DFT results

GGA-PBE gives AlNb<sub>4</sub>C<sub>3</sub> MAX phase a cell volume per atom of 13 Å³ per atom.
PET-OMat-S (machine-learned potential) gives Zn<sub>4</sub>S<sub>2</sub>SeTe (P3m1, No. 156) (+4.5% [0001] uniaxial strain) a strain energy per atom of 13.66 meV per atom and a σ<sub>uniaxial</sub> (tensile > 0) of 4.159 GPa.